| formula | space group | functional | result |
|---|---|---|---|
| RbAuSe2O8 | No. 12 | DFT-r2SCAN | mean Bader atomic volume of rubidium 26.6 Å3; mean Bader atomic volume of gold 17.9 Å3; mean Bader atomic volume of selenium 8.2 Å3; mean Bader atomic volume of oxygen 15.9 Å3 |
| Zn2Cu2Sc | No. 139 | DFT-r2SCAN | mean Bader atomic volume of scandium 11.9 Å3; mean Bader atomic volume of copper 17.4 Å3; mean Bader atomic volume of zinc 14.8 Å3 |
| Be8Re3W | No. 156 | DFT-r2SCAN | mean Bader atomic volume of tungsten 19.0 Å3; mean Bader atomic volume of rhenium 24.1 Å3; mean Bader atomic volume of beryllium 2.6 Å3 |
| Cd2LiIO6 | No. 148 | DFT-r2SCAN | mean Bader atomic volume of lithium 3.1 Å3; mean Bader atomic volume of cadmium 14.4 Å3; mean Bader atomic volume of iodine 8.2 Å3; mean Bader atomic volume of oxygen 12.7 Å3 |
| Zr2S | Pnma | DFT-r2SCAN | mean Bader atomic volume of zirconium 17.6 Å3; mean Bader atomic volume of sulfur 20.6 Å3 |
| Ga12Pt7Y2 | No. 174 | DFT-r2SCAN | mean Bader atomic volume of yttrium 15.9 Å3; mean Bader atomic volume of platinum 23.2 Å3; mean Bader atomic volume of gallium 13.4 Å3 |
| Sn2Ga3NiLa3 | No. 189 | DFT-r2SCAN | mean Bader atomic volume of lanthanum 23.8 Å3; mean Bader atomic volume of nickel 17.8 Å3; mean Bader atomic volume of gallium 22.0 Å3; mean Bader atomic volume of tin 33.0 Å3 |
| La3YAl2 | Pmc21 | DFT-r2SCAN | mean Bader atomic volume of lanthanum 28.1 Å3; mean Bader atomic volume of yttrium 22.4 Å3; mean Bader atomic volume of aluminum 36.4 Å3 |
| AuSr3 | No. 62 | DFT-r2SCAN | mean Bader atomic volume of strontium 34.7 Å3; mean Bader atomic volume of gold 62.1 Å3 |
| Pd2Mg2CaGe2 | No. 166 | DFT-r2SCAN | mean Bader atomic volume of calcium 14.7 Å3; mean Bader atomic volume of magnesium 6.4 Å3; mean Bader atomic volume of palladium 26.3 Å3; mean Bader atomic volume of germanium 27.8 Å3 |
| lithium ytterbium oxide | No. 141 | DFT-r2SCAN | mean Bader atomic volume of lithium 3.5 Å3; mean Bader atomic volume of ytterbium 11.9 Å3; mean Bader atomic volume of oxygen 16.2 Å3 |
| Al7Pd2Hf3 | No. 166 | DFT-r2SCAN | mean Bader atomic volume of hafnium 16.9 Å3; mean Bader atomic volume of palladium 25.6 Å3; mean Bader atomic volume of aluminum 13.8 Å3 |